Cu2O3 (No. 43); HSE06 hybrid DFT; enthalpy of formation -0.26 eV atom⁻¹
Ga2SnTe (I-42d); PBEsol+D3(BJ) (remark: doubtful: it includes the strain energy of another functional's geometry); enthalpy of formation -0.07 eV atom⁻¹
Mg3In (P63/mmc); SevenNet-0 (machine-learned potential); enthalpy of formation -0.08 eV atom⁻¹
K2CdGeSe4 (No. 121); optPBE-vdW (remark: doubtful: it includes the strain energy of another functional's geometry); enthalpy of formation -0.84 eV atom⁻¹
TiNb3Mo2Al4 (P1); MS-B86bl (remark: doubtful: it includes the strain energy of another functional's geometry); enthalpy of formation -0.22 eV atom⁻¹
Mo3Pt2N (P4132); DFT (PBEsol); enthalpy of formation -0.46 eV atom⁻¹
Nb2MoVS8 (P-6m2); DFT-LDA (remark: doubtful: it includes the strain energy of another functional's geometry); enthalpy of formation -1.23 eV atom⁻¹
Cs4CrS4 (No. 121); r2SCAN meta-GGA; enthalpy of formation -1.23 eV atom⁻¹